Calculated properties

r²SCAN run on ScGa4 [Imma] finished: ω_p = 4.63 eV, v_F,rms = 7.07 ×10⁵ m/s, figure of merit ρ_0λ = 17.3 ×10⁻¹⁶ Ω m², smallest principal plasma frequency = 4.09 eV, plasma frequency along the direction where it is highest = 5.45 eV, resistivity × MFP along the best axis = 13.0 ×10⁻¹⁶ Ω m²
r²SCAN run on SrYRh2In4 [Amm2] finished: ω_p = 4.04 eV, v_F,rms = 5.37 ×10⁵ m/s, figure of merit ρ_0λ = 17.0 ×10⁻¹⁶ Ω m², smallest principal plasma frequency = 3.78 eV, plasma frequency along the direction where it is highest = 4.33 eV, resistivity × MFP along the best axis = 14.8 ×10⁻¹⁶ Ω m²
r²SCAN run on Au4InSb [P2/c] finished: ω_p = 4.99 eV, v_F,rms = 7.61 ×10⁵ m/s, figure of merit ρ_0λ = 16.1 ×10⁻¹⁶ Ω m², smallest principal plasma frequency = 4.76 eV, plasma frequency along the direction where it is highest = 5.25 eV, resistivity × MFP along the best axis = 14.2 ×10⁻¹⁶ Ω m²
r²SCAN run on Hf2ZrPd3 [Cmmm] finished: ω_p = 4.53 eV, v_F,rms = 4.05 ×10⁵ m/s, figure of merit ρ_0λ = 10.5 ×10⁻¹⁶ Ω m², smallest principal plasma frequency = 3.69 eV, plasma frequency along the direction where it is highest = 5.55 eV, resistivity × MFP along the best axis = 7.18 ×10⁻¹⁶ Ω m²
r²SCAN run on Ac2Ir5B4 [Fmmm] finished: ω_p = 2.79 eV, v_F,rms = 4.49 ×10⁵ m/s, figure of merit ρ_0λ = 30.4 ×10⁻¹⁶ Ω m², smallest principal plasma frequency = 1.62 eV, plasma frequency along the direction where it is highest = 4.07 eV, resistivity × MFP along the best axis = 15.4 ×10⁻¹⁶ Ω m²
r²SCAN run on Ti4SiB [P4/mcc] finished: ω_p = 3.44 eV, v_F,rms = 2.83 ×10⁵ m/s, figure of merit ρ_0λ = 12.7 ×10⁻¹⁶ Ω m², smallest principal plasma frequency = 2.88 eV, plasma frequency along the direction where it is highest = 4.33 eV, resistivity × MFP along the best axis = 8.86 ×10⁻¹⁶ Ω m²
r²SCAN run on CaLa2Sc [P4/mmm] finished: ω_p = 2.85 eV, v_F,rms = 3.09 ×10⁵ m/s, figure of merit ρ_0λ = 20.4 ×10⁻¹⁶ Ω m², smallest principal plasma frequency = 2.81 eV, plasma frequency along the direction where it is highest = 2.93 eV, resistivity × MFP along the best axis = 19.7 ×10⁻¹⁶ Ω m²
r²SCAN+rVV10 run on Li2UTe3 [C2/m] finished: ω_p = 0.42 eV, v_F,rms = 1.20 ×10⁵ m/s, figure of merit ρ_0λ = 360 ×10⁻¹⁶ Ω m², smallest principal plasma frequency = 0.24 eV, plasma frequency along the direction where it is highest = 0.58 eV, resistivity × MFP along the best axis = 209 ×10⁻¹⁶ Ω m²
r²SCAN run on C14 Laves phase Li2Ca [P63/mmc] finished: ω_p = 4.92 eV, v_F,rms = 6.55 ×10⁵ m/s, figure of merit ρ_0λ = 14.0 ×10⁻¹⁶ Ω m², smallest principal plasma frequency = 4.26 eV, plasma frequency along the direction where it is highest = 5.21 eV, resistivity × MFP along the best axis = 12.6 ×10⁻¹⁶ Ω m²
r²SCAN run on Mg6PdIn [P4/mmm] finished: ω_p = 6.34 eV, v_F,rms = 10.2 ×10⁵ m/s, figure of merit ρ_0λ = 13.2 ×10⁻¹⁶ Ω m², smallest principal plasma frequency = 6.11 eV, plasma frequency along the direction where it is highest = 6.45 eV, resistivity × MFP along the best axis = 12.7 ×10⁻¹⁶ Ω m²
r²SCAN run on Sc3Rh4Sn [R-3m] finished: ω_p = 3.61 eV, v_F,rms = 3.15 ×10⁵ m/s, figure of merit ρ_0λ = 13.9 ×10⁻¹⁶ Ω m², smallest principal plasma frequency = 3.56 eV, plasma frequency along the direction where it is highest = 3.70 eV, resistivity × MFP along the best axis = 13.3 ×10⁻¹⁶ Ω m²
r²SCAN run on FeSbTe [Pmn21] finished: ω_p = 0.93 eV, v_F,rms = 2.35 ×10⁵ m/s, figure of merit ρ_0λ = 155 ×10⁻¹⁶ Ω m², smallest principal plasma frequency = 0.65 eV, plasma frequency along the direction where it is highest = 1.12 eV, resistivity × MFP along the best axis = 120 ×10⁻¹⁶ Ω m²
r²SCAN+rVV10 run on BaLaS2 [R-3m] finished: ω_p = 4.05 eV, v_F,rms = 6.60 ×10⁵ m/s, figure of merit ρ_0λ = 20.5 ×10⁻¹⁶ Ω m², smallest principal plasma frequency = 3.98 eV, plasma frequency along the direction where it is highest = 4.18 eV, resistivity × MFP along the best axis = 19.5 ×10⁻¹⁶ Ω m²
r²SCAN run on Ir2VSi [P4/mmm] finished: ω_p = 4.66 eV, v_F,rms = 5.54 ×10⁵ m/s, figure of merit ρ_0λ = 15.8 ×10⁻¹⁶ Ω m², smallest principal plasma frequency = 4.60 eV, plasma frequency along the direction where it is highest = 4.70 eV, resistivity × MFP along the best axis = 15.2 ×10⁻¹⁶ Ω m²
r²SCAN run on La2NiCu3 [Pmm2] finished: ω_p = 4.54 eV, v_F,rms = 4.57 ×10⁵ m/s, figure of merit ρ_0λ = 11.8 ×10⁻¹⁶ Ω m², smallest principal plasma frequency = 3.83 eV, plasma frequency along the direction where it is highest = 5.02 eV, resistivity × MFP along the best axis = 9.89 ×10⁻¹⁶ Ω m²
r²SCAN run on Nb6IrSn [Pm-3] finished: ω_p = 3.23 eV, v_F,rms = 2.63 ×10⁵ m/s, figure of merit ρ_0λ = 13.6 ×10⁻¹⁶ Ω m²
r²SCAN run on Mg2RhGeSi [C2/m] finished: ω_p = 3.98 eV, v_F,rms = 6.41 ×10⁵ m/s, figure of merit ρ_0λ = 21.1 ×10⁻¹⁶ Ω m², smallest principal plasma frequency = 2.85 eV, plasma frequency along the direction where it is highest = 5.36 eV, resistivity × MFP along the best axis = 12.8 ×10⁻¹⁶ Ω m²
r²SCAN run on CaCu4Zn [F-43m] finished: ω_p = 5.53 eV, v_F,rms = 5.43 ×10⁵ m/s, figure of merit ρ_0λ = 9.54 ×10⁻¹⁶ Ω m²
r²SCAN run on Ti4IrGa [C2/m] finished: ω_p = 3.34 eV, v_F,rms = 3.21 ×10⁵ m/s, figure of merit ρ_0λ = 15.0 ×10⁻¹⁶ Ω m², smallest principal plasma frequency = 2.45 eV, plasma frequency along the direction where it is highest = 4.29 eV, resistivity × MFP along the best axis = 9.60 ×10⁻¹⁶ Ω m²
r²SCAN run on Ni2In3 [P-3m1] finished: ω_p = 5.15 eV, v_F,rms = 7.57 ×10⁵ m/s, figure of merit ρ_0λ = 14.7 ×10⁻¹⁶ Ω m², smallest principal plasma frequency = 4.28 eV, plasma frequency along the direction where it is highest = 5.54 eV, resistivity × MFP along the best axis = 12.9 ×10⁻¹⁶ Ω m²
r²SCAN run on YbAu2In4 [P21/m] finished: ω_p = 4.25 eV, v_F,rms = 6.68 ×10⁵ m/s, figure of merit ρ_0λ = 19.2 ×10⁻¹⁶ Ω m², smallest principal plasma frequency = 3.39 eV, plasma frequency along the direction where it is highest = 5.20 eV, resistivity × MFP along the best axis = 12.6 ×10⁻¹⁶ Ω m²
r²SCAN run on NiRuZnGe [F-43m] finished: ω_p = 5.23 eV, v_F,rms = 5.42 ×10⁵ m/s, figure of merit ρ_0λ = 11.5 ×10⁻¹⁶ Ω m²
r²SCAN+rVV10 run on FrPdPo [C2/m] finished: ω_p = 2.88 eV, v_F,rms = 5.85 ×10⁵ m/s, figure of merit ρ_0λ = 35.1 ×10⁻¹⁶ Ω m², smallest principal plasma frequency = 0.33 eV, plasma frequency along the direction where it is highest = 3.85 eV, resistivity × MFP along the best axis = 20.2 ×10⁻¹⁶ Ω m²
r²SCAN run on Sm2Ru3Sn5 [I-43m] finished: ω_p = 2.12 eV, v_F,rms = 2.17 ×10⁵ m/s, figure of merit ρ_0λ = 27.1 ×10⁻¹⁶ Ω m², degree of transport spin polarisation = -3 %